Computed values

## triclinic C3H10CaCl2N2O4 [P-1, #2]
r²SCAN+rVV10 results
elastic constant (C45): -1.0 GPa
elastic constant (C46): -2.1 GPa
elastic constant (C56): 2.0 GPa

## monoclinic Pt2Sc2SbAs [Pm, #6]
r²SCAN results
elastic constant (C44): 56.9 GPa
elastic constant (C55): 50.0 GPa
elastic constant (C66): 49.3 GPa
elastic constant (C15): 0.1 GPa
elastic constant (C25): 10.9 GPa
elastic constant (C35): -10.7 GPa

## tetragonal ordered Hf0.5Ti0.5Pd3 [P4/mmm, #123]
r²SCAN results
elastic constant (C11): 289 GPa
elastic constant (C12): 151 GPa
elastic constant (C13): 149 GPa
elastic constant (C33): 286 GPa
elastic constant (C44): 113 GPa
elastic constant (C66): 114 GPa

## SrNi3B [Imma]
r²SCAN results
elastic constant (C11): 183 GPa
elastic constant (C12): 57.9 GPa
elastic constant (C13): 86.1 GPa
elastic constant (C22): 165 GPa
elastic constant (C23): 84.3 GPa
elastic constant (C33): 153 GPa

## monoclinic Rh8YP2 [C2/m, #12]
r²SCAN results
elastic constant (C11): 297 GPa
elastic constant (C12): 158 GPa
elastic constant (C13): 189 GPa
elastic constant (C22): 308 GPa
elastic constant (C23): 176 GPa
elastic constant (C33): 330 GPa

## tetragonal Bi2EuO4Cl [P4/mmm, #123]
r²SCAN results
elastic constant (C11): 171 GPa
elastic constant (C12): 88.4 GPa
elastic constant (C13): 31.0 GPa
elastic constant (C33): 88.2 GPa
elastic constant (C44): 20.5 GPa
elastic constant (C66): 82.0 GPa

## monoclinic PdBr2 [C2/c, #15]
r²SCAN+rVV10 results
elastic constant (C44): 4.7 GPa
elastic constant (C55): 11.4 GPa
elastic constant (C66): 2.9 GPa
elastic constant (C15): 0.2 GPa
elastic constant (C25): -3.1 GPa
elastic constant (C35): 3.2 GPa

## Ba3Si4 [P42/mnm]
r²SCAN results
elastic constant (C11): 54.8 GPa
elastic constant (C12): 22.3 GPa
elastic constant (C13): 27.4 GPa
elastic constant (C33): 58.5 GPa
elastic constant (C44): 23.9 GPa
elastic constant (C66): 22.8 GPa

## monoclinic VCaF5 [P2_1/c, #14]
r²SCAN+U results
elastic constant (C44): 34.3 GPa
elastic constant (C55): 24.5 GPa
elastic constant (C66): 67.7 GPa
elastic constant (C15): 6.1 GPa
elastic constant (C25): 9.4 GPa
elastic constant (C35): -16.7 GPa

## rhombohedral Ni2LaSi [R-3m, #166]
r²SCAN results
elastic constant (C11): 199 GPa
elastic constant (C12): 70.2 GPa
elastic constant (C13): 70.4 GPa
elastic constant (C33): 163 GPa
elastic constant (C44): 10.4 GPa
elastic constant (C14): -11.9 GPa

## tetragonal Sn3AgBa [I4mm, #107]
r²SCAN results
elastic constant (C11): 66.4 GPa
elastic constant (C12): 44.8 GPa
elastic constant (C13): 35.9 GPa
elastic constant (C33): 76.7 GPa
elastic constant (C44): 27.2 GPa
elastic constant (C66): 17.6 GPa

## Ca5As8 [C2/m]
r²SCAN+rVV10 results
elastic constant (C46): 12.3 GPa